First-principles data

r2SCAN, an upper bound predicts that SrTi2SnO6 (I4mm, #107) has an E_nonpolar − E_polar of 46.0 meV per atom and a polarization switching barrier of 46.0 meV per atom.

r2SCAN+U gives Na2Ni5O10 (C2/m, #12) an E_f of -1.09 eV atom⁻¹.

r²SCAN predicts that Ti4O3N (Pm-3m, #221) has a reflectance contrast between polarisations at 633 nm of 0 points, an average interband ε_2 from 800 to 2500 nm of 32.7, a volume-normalized absorption cross-section of a small spherical particle in water, averaged over λ = 700–1350 nm of 2.5 μm² per μm³ and a volume-normalized absorption cross-section of a small spherical particle in water, averaged over λ = 400–700 nm of 27.8 μm² per μm³.

r2SCANh gives rutile HfO2 (P42/mnm) a net magnetization of 0.00 Bohr magnetons per atom.